| crystal | case | functional | remark | bond length averaged over the stretching bonds [Å] | k∥ (Cartesian, interatomic, along the bond) [eV/Å²] | share of the assigned vibration in the band [%] |
|---|---|---|---|---|---|---|
| OH-terminated amorphous SiO2 (4.1 OH nm⁻²) | band of the antisymmetric C-H stretch of CH3 bonded to N (mixed with the symmetric C-H stretch of CH3 bonded to C; antisymmetric C-H stretch of CH2 bonded to C and N; the lower in wavenumber of 2 such; one mode per cell) at the reacting site after the step (O)2Hf(NEtMe)2* + H2O → (O)2Hf(NEtMe)(OH)* + HNEtMe (earlier: Hf(NEtMe)4 binds at O-H and loses NEtMe as HNEtMe, then the grafted group loses NEtMe as HNEtMe to another O-H), 1.5 nm² cell | r²SCAN+rVV10 | one small patch, and a learned potential made the glass; the product may have lower forms | 1.098 | 28.1 | 43 |